Computed values

LiBeAs (P4/nmm), (001) surface plane, 12.1 Å thin film; LDA; ionization energy: 3.40 eV
wurtzite InSb (P6₃mc), (112̄0) surface plane, 7.0 Å thin film; PBEsol; ionization energy: 4.96 eV; vs experiment: InSb (F-43m): ionisation energy 4.8 eV (photoemission threshold)
Cu₂InAlO₄ (P3̄m1), (112̄0) surface plane, 7.8 Å thin film; PBE+U+D3(BJ); ionization energy: 4.77 eV
Mo₂SeS₃ (Cm), nanosheet, 2-layer; PBE0@PBE (remark: doubtful); ionization energy: 5.44 eV
WSeTe (P3̄m1), nanosheet, 3-layer; HSE06@PBE (remark: doubtful); ionization energy: 4.34 eV
Al₂GaB₃N₃P₃ (P31m), (101̄0) surface plane, 4.8 Å thin film; PBE; ionization energy: 5.41 eV
WSSe (P3m1), nanosheet, 2-layer; PBE+D3(BJ) (remark: doubtful); ionization energy: 5.65 eV
La₂YScO₆ (Cm), (010) surface plane, 3.7 Å thin film; HSE06; ionization energy: 5.34 eV
Si, (110) surface plane, film thickness: 9.7 Å, termination: H; rev-vdW-DF2; ionization energy: 4.74 eV
Al₃GaTe₂Se₂, nanosheet; PBEsol (remark: doubtful); ionization energy: 5.22 eV
Ca3NAs (Pnma), (001) surface, 13.3 Å film; PBEsol; ionization energy: 2.04 eV
SnSb₂Te₄ (R3̄m), nanosheet, 2-layer; r²SCAN+rVV10; ionization energy: 4.78 eV